DFT results

When MgZrPt4 (space group F-43m) is calculated with r²SCAN, the E_f is -0.78 eV atom⁻¹.
When KNa2GaS3 (space group P21/c, No. 14) is calculated with r²SCAN, the E_f is -1.27 eV atom⁻¹.
We ran r²SCAN on NpCuPO (space group P4/nmm, No. 129) and found that its E_f is -1.90 eV atom⁻¹.
When AuAsS (space group P21/m, No. 11) is calculated with HSE06+D3, the E_f is 0.03 eV atom⁻¹.